VMnAl2 (F-43m), -3% uniaxial strain along [110], other dimensions held by HISS => elastic strain energy 5.732 meV/atom, uniaxial stress (tension positive) -7.637 GPa
Mn3CdN (Pm-3m) by hybrid DFT (HSE06) (remark: not the ground state) => magnetic moment per atom 2.40 μ_B/atom